reaction Ru(C6H6)(chd)* → Ru(cyclo[CCHCHCHCHCH])(chd)* + H* on Ru(10-15) precovered with 1.2 chd per nm², 1.69 nm² cell, chd: 1,3-cyclohexadiene
functional: optB88-vdW//rev-vdW-DF2
remark: the same calculation in rev-vdW-DF2 missed its lab check on clean surfaces' barriers
transition-state level on the energy profile, with the gas-phase reactant as zero: -2.30 eV
ΔETS relative to the clean surface (gas-phase reference for both): 1.21 eV

reaction MoH2Cp2* → MoHCp2* + H* on Mo(110) precovered with 10.3 CO per nm², 1.75 nm² surface supercell
functional: optB88-vdW//rev-vdW-DF2
remark: the same calculation in rev-vdW-DF2 missed its lab check on clean surfaces' barriers; any barrier to entering the layer is left out
transition-state level on the energy profile, with the gas-phase reactant as zero: -1.07 eV